First-principles data

NbMo<sub>3</sub>S<sub>8</sub> (Cm, no. 8), 2D form, 2-layer slab by HSE12s => workfunction 6.24 eV
AuZn5 (P21/m), (001) surface, 11.3 Å film by HSE06 => workfunction 4.50 eV
Ti4C2GeSn (P-6m2), (11-20) surface, 4.7 Å film by HSE06 => workfunction 3.34 eV
Pt<sub>7</sub>SnSb<sub>2</sub> (100) (I4/mmm, no. 139), slab thickness = 7.9 Å by rev-vdW-DF2 => workfunction 4.85 eV
Sc<sub>2</sub>IrCo (110) (Fm-3m, no. 225), slab thickness = 11.1 Å by HISS (remark: doubtful) => workfunction 3.86 eV
Sc<sub>4</sub>FeTe (001) (C2/c, no. 15), slab thickness = 10.1 Å by LDA => workfunction 3.41 eV
IrCu (101) (P4/nmm, no. 129), slab thickness = 10.1 Å by TASK => workfunction 4.59 eV
LaYInGa, (110) film, about 8 Å thick, with Pb for the outermost In by rev-vdW-DF2 => workfunction 3.81 eV
Hf<sub>2</sub>TaS<sub>3</sub>Te<sub>3</sub>, tellurium-site antimony (Sb<sub>Te</sub>) (site 2 of 3) in a sheet, 1 out of 9 by HSE06 => workfunction 4.69 eV
VIr<sub>2</sub>Al<sub>8</sub> (001) (Immm, no. 71), slab thickness = 11.1 Å by HSE06 => workfunction 4.66 eV
CaNiSi<sub>2</sub> (001) (Cmcm, no. 63), slab thickness = 7.8 Å by HSE06 => workfunction 4.14 eV
SrMgPd2Ga (I-4m2), (100) surface, 4.2 Å film by HSE06 => workfunction 3.14 eV
Y<sub>5</sub>SiSe<sub>5</sub> (010) (C2/m, no. 12), slab thickness = 8.5 Å by HISS => workfunction 3.12 eV
La2PtPd2 (Immm), (001) surface, 12.1 Å film by vdW-DF3-opt2 => workfunction 2.68 eV
Ga<sub>2</sub>Al<sub>3</sub>O<sub>8</sub> (100) (C2/m, no. 12), slab thickness = 9.0 Å by HSE06 => workfunction 7.60 eV
NbRh<sub>2</sub>Al (110) (P4/mmm, no. 123), slab thickness = 6.1 Å by LDA => workfunction 4.81 eV